DFT results

| crystal | symmetry | theory | remark | CBM effective mass [m₀] |
|---|---|---|---|---|
| MoZnN2 | P63/mmc | DFT (r2SCAN) | - | 0.53 |
| Al4TeS5 | P1 | r2SCAN+D3(BJ) | - | 0.43 |
| NaPS2 | C2/c | DFT (r2SCAN) | doubtful | 0.56 |
| GaInAs2O8 | P-1 | DFT (PBEsol) | - | 0.22 |
| Ba4SeTe3 | Cmmm | DFT (r2SCAN) | doubtful | 0.39 |
| La2OTe2 | Ibam | DFT (r2SCAN) | - | 0.39 |
| LuYNaF7 | Amm2 | DFT (PBEsol) | - | 0.62 |
| TlTeS | P1 | DFT (r2SCAN) | - | 0.30 |
| BaSrGa4O8 | P-31m | DFT (LDA) | - | 0.34 |
| Ba4N2FBr | R-3m | DFT (r2SCAN) | - | 0.62 |
| Cd2RaAs2 | P-3m1 | HISS | - | 0.07 |
| Bi2Na2O2SSe | P4mm | HSE06+D3(BJ) | - | 0.26 |
| W2CaBaO8 | I-4m2 | DFT (r2SCAN) | - | 1.10 |
| Bi3Al3Cd2ZnTe3 | Cm | r2SCAN+D3(BJ)-ATM | - | 0.04 |
| Pb4Se2TeS | Cm | GAM | doubtful | 0.22 |
| Cs3Cd2Cl7 | I4/mmm | DFT (PBEsol) | - | 0.43 |
| Cd4TeSe3 | P-43m | SCAN | - | 0.08 |
| MgBa2O3 | P-3m1 | rSCAN | - | 0.57 |
| Rb2La2SSe3 | P3m1 | DFT (r2SCAN) | - | 0.71 |
| GaIn5NP4As | R3 | DFT (r2SCAN) | - | 0.05 |
| NbAlPb2O6 | Fm-3m | DFT (PBEsol) | - | 0.56 |
| Pb2CaI6 | C2/m | r2SCAN+rVV10 | - | 0.44 |
| AgZnNO4 | I-4 | DFT (r2SCAN) | - | 0.40 |
| Mg4ZnSe5 | R-3m | DFT (PBEsol) | - | 0.28 |
| ScSb3Se4Te2 | Pm | rev-vdW-DF2 | doubtful | 0.16 |
| Ga3InZn2O8 | R-3m | LDA (VWN) | - | 0.22 |
| AlIn3O6 | R-3 | DFT (PBEsol) | - | 0.21 |
| NbAg3S3Se | R3m | DFT (r2SCAN) | - | 1.33 |
| KCdSbBr3Cl3 | P1 | SCAN+rVV10 | - | 0.99 |
| TaGaBa2O6 | Fm-3m | hybrid DFT (HSE06) | - | 1.10 |
| K2RbOCl | P4/mbm | DFT (LDA) | - | 0.36 |
| MgCd2ZnS4 | Pmm2 | DFT (PBEsol) | - | 0.17 |